First-principles data

When the reaction O-[C3H9Si]* + ZnEt2 → O-ZnEt* + [C3H9Si]Et (ZnEt2 = diethylzinc) at a full inhibitor layer of (dimethylamino)trimethylsilane (bound by SiMe3(NMe2) + H* → SiC3H9* + C2H7N; 2.5 per nm²) on amorphous HfO2 with 6.7 OH per nm² (1.19 nm² cell) is calculated with optB88-vdW//r2SCAN+rVV10 (remark: not checked against measurements; one patch of a glass that a learned potential made), the transition-state energy (relative to the separated reactants) is 1.60 eV, the activation barrier (from the adsorbed state) is 2.32 eV, the reaction energy (from the separated reactants to the adsorbed products) is -0.80 eV and the reaction energy (from the separated reactants to the separated products) is 0.19 eV.